Calculated properties

Q³ α-cristobalite SiO2(101) surface (4.9 SiOH nm⁻²), band of the symmetric Si-C stretch of CH3 bonded to Si (mixed with the symmetric Si-O stretch of O bonded to two Si; one mode per cell) at the reacting site before the step O-SiMe3* + Sn(NMe2)4 → O-Sn(NMe2)3* + SiMe3(NMe2) (earlier: SiMe3(NMe2) binds at O-H and loses NMe2 as HNMe2), in-plane cell area of 1.6 nm²
functional: r2SCAN+rVV10
remark: such values missed their lab check in r2SCAN+rVV10; less sure, as it couples to atoms that were held
harmonic wavenumber: 600 cm-1
harmonic wavenumber with D in place of H: 545 cm-1